DFT results

compound & symmetry & case & theory & ionisation energy [eV] & experimental value \\
\hline
akimotoite (magnesium metasilicate) & R-3 & (0001) surface plane, slab thickness = 13.7 Å & PBEsol+D3 & 4.95 & - \\
tungsten sulfoselenide & C2/m & two-dimensional structure, layer count 3 & PBE0@PBE & 5.52 & - \\
Al₂In₂PAs₃(010) surface & Cm & slab thickness = 8.2 Å & DFT (LDA) & 5.31 & - \\
thenardite (sodium sulfate) & - & (001) surface plane, slab thickness = 6.2 Å & HSE06@PBE & 8.37 & - \\
In2O3 & C2/m & (110) surface, 12.7 Å film & PBE+D4 & 5.95 & In2O3 (Ia-3): ionisation energy 8.15 eV \\
CaCuP & P63/mmc & (11-20) surface, 8.0 Å film & DFT (LDA) & 3.89 & - \\
CdCl2 & R-3m & sheet, 3 layers & HSE06@PBE & 8.92 & - \\
In₃P₂As(010) surface & Imm2 & slab thickness = 19.2 Å & RPBE & 4.88 & - \\